Q: What does r2SCAN ΔSCF on r2SCAN+rVV10 geometries give for a surface Si atom (bonded to 2 Si and 4 Ti, and to Si of the adsorbate; 0.1 Å below the adsorbate-free surface's top heavy atom; one of 2 alike) beside reacted SiI4 (split into Si (on Si and Ti) and 4 × I (on Ti)) on clean (001) face of TiSi2 in the C54 structure (adsorbed at an areal density of 0.64/nm²) (remark: its lab check passed, but had no case like this; the thin slab distorts; the surface is metastable, as it has a lower form; other products may be lower)?
A: The E_B(Si 2p3/2) (E_F = 0, calibrated to one experimental line) is 99.08 eV, the Si 2p3/2 binding energy shift relative to the substrate peak is 0.10 eV, the initial-state component of the Si 2p3/2 binding energy shift with respect to the substrate line is 0.14 eV and the relaxation contribution to the Si 2p3/2 chemical shift with respect to the substrate peak is -0.04 eV.

Task: estimate the r2SCAN ΔSCF on r2SCAN+rVV10 geometries result for a Si atom (in Cl4Si2; bonded to Cl and Si, and to 3 N of the surface) of reacted Si2Cl6 (split into Cl4Si2 (on N and Si) and 2 × Cl (on Si)) on clean (0001) surface of β-Si3N4 (adsorbed at an areal density of 0.67/nm²) (remark: its lab check passed, but had no case like this; the surface is metastable, as it has a lower form; other products may be lower).
Answer: Si 2p3/2 binding energy (referenced to the vacuum level of the adsorbate-free surface, calibrated to one measured line) 108.39 eV, Si 2p3/2 binding energy shift relative to the substrate peak 1.58 eV, initial-state component of the Si 2p3/2 binding energy shift with respect to the substrate line 2.11 eV and relaxation contribution to the Si 2p3/2 chemical shift with respect to the substrate peak -0.53 eV

Q: What does HSE06 ΔSCF on r2SCAN+rVV10 geometries give for a surface Si atom (bonded to O and 2 Si, and to I of the adsorbate; 0.8 Å below the adsorbate-free surface's top heavy atom) beside reacted HI (split into I (on Si) and H (on Si)) on (2×1)-reconstructed Si(100) surface with one Si–OH and one Si–H per dimer, all Si–OH on the same side of the row (adsorbed at an areal density of 0.85/nm²) (remark: its lab check passed, but had no case like this; the surface is metastable, as it has a lower form; other products may be lower)?
A: The Si 2p3/2 binding energy (referenced to the vacuum level of the adsorbate-free surface, calibrated to one measured line) is 105.40 eV and the Si 2p3/2 binding energy shift relative to the substrate peak is 1.72 eV.

Q: What does PBEsol ΔSCF on r2SCAN+rVV10 geometries give for a surface Si atom (bonded to 2 Si and Ge, and to O of the adsorbate; 0.7 Å below the adsorbate-free surface's top heavy atom) beside intact adsorbed HCOOH on adsorbate-free (100) surface of Si0.5Ge0.5 with p(2×2)-ordered tilted dimers (adsorbed at an areal density of 0.82/nm²) (remark: one random arrangement of the alloy)?
A: The Si 2p3/2 binding energy (referenced to the vacuum level of the adsorbate-free surface, calibrated to one measured line) is 105.10 eV and the Si 2p3/2 binding energy shift relative to the substrate peak is 0.81 eV.

Task: estimate the r2SCAN ΔSCF on r2SCAN+rVV10 geometries result for a Si atom (in Cl2HO3Si; bonded to O and 2 Cl, and to O of the surface) of the adsorbed product of the step O-SiHCl2* + O3 → O-SiCl2(OOOH)* (earlier: SiHCl3 binds at O-H and loses Cl as HCl) on (101)-oriented α-cristobalite SiO2 with a single-silanol surface concentration of 4.9 × 10¹⁴ cm⁻² (adsorbed at an areal density of 0.61/nm²) (remark: its lab check passed, but had no case like this; the product may have lower forms).
Answer: Si 2p3/2 binding energy (referenced to the vacuum level of the adsorbate-free surface, calibrated to one measured line) 109.14 eV, Si 2p3/2 binding energy shift relative to the substrate peak 0.50 eV, initial-state component of the Si 2p3/2 binding energy shift with respect to the substrate line 0.76 eV and relaxation contribution to the Si 2p3/2 chemical shift with respect to the substrate peak -0.26 eV

Q: What does RPBE ΔSCF on r2SCAN+rVV10 geometries give for a surface Si atom (bonded to 4 Ni and Si, and to O of the adsorbate; 0.1 Å above the adsorbate-free surface's top heavy atom; one of 2 alike) beside intact adsorbed Ti(OiPr)4 on NiSi(010) (clean surface, Pnma indexing, b = shortest axis) (adsorbed at an areal density of 0.44/nm²) (remark: its lab check passed, but had no case like this; the thin slab distorts; the surface is metastable, as it has a lower form; partly dissociated, with a bond stretched by over 18%)?
A: The E_B(Si 2p3/2) (E_F = 0, calibrated to one experimental line) is 100.04 eV and the Si 2p3/2 binding energy shift relative to the substrate peak is 0.36 eV.